formula, space group, case, functional, remark, result
WPtNi2, I-4m2, "(100) surface, 3.6 Å film", vdW-DF3-opt1, -, work function 5.34 eV
Ga₂Fe₆N, "P4/mmm, tetragonal", "Cr(Fe) (12-fold site), 1 out of 24", hybrid DFT (HSE06), "doubtful: the run may have ended in a false, metastable or unconverged electronic or spin state", net magnetic moment of the simulation cell (spin only) 65.24 Bohr magnetons; highest spin moment of any atom 3.400 Bohr magnetons
TaNb2C3, C2/m, "P substituting for C (site 1 of 2), 1 in 18", r2SCAN+rVV10, -, substitution energy 1.69 eV
ZnCd₂MgO₄, "Cmmm, orthorhombic", -, DFT (PBEsol), -, VRH shear modulus G 48.58 GPa; aggregate Young's modulus Y (VRH) 130.0 GPa; Poisson's ratio (Voigt–Reuss–Hill average) 0.338; polycrystalline longitudinal sound velocity 5.452 km s⁻¹; aggregate shear-wave velocity V_S 2.696 km s⁻¹; elastic Debye temperature θ_D 396.3 K
InIr₂W, "P4/mmm, tetragonal", "(110) face, slab thickness = 4.0 Å", DFT (r2SCAN), -, work function 4.73 eV
Au₄PdSc, "C2/m, monoclinic", "(010) face, slab thickness = 8.6 Å", HSE12s, -, calculated energy band gap 0.00 eV
Ca₁₁Sr, "P4/mmm, tetragonal", "Ba(Ca) (site 3 of 5), 1 out of 22", PET-OMAD-S (machine-learned potential), -, substitution energy 0.14 eV
Cu₂Hf, "P6/mmm, hexagonal", "(112̄0) face, slab thickness = 6.3 Å", optB88-vdW, -, electronic density of states near the Fermi level (within about 0.2 eV) 1.044 states/eV per atom
TaCs₂Br₄I₂, "I4/mmm, tetragonal", -, DFT (PBEsol), -, VRH shear modulus G 6.56 GPa; aggregate Young's modulus Y (VRH) 16.57 GPa; c11 21.64 GPa; c12 5.27 GPa; c13 8.52 GPa; c33 16.67 GPa
scheelite-type TcCsO₄, -, "(001) face, slab thickness = 13.9 Å", DFT (r2SCAN), -, CBM depth below vacuum 3.65 eV
Ca2PtAu, P21/m, "(110) surface, 10.2 Å film", SCAN+rVV10, -, electronic density of states near the Fermi level (within about 0.2 eV) 0.361 states/eV per atom
AlPdZr₂, "P4/mmm, tetragonal", "(110) face, slab thickness = 10.6 Å", r2SCAN+D3(BJ), -, γ_surf 1.95 J/m^2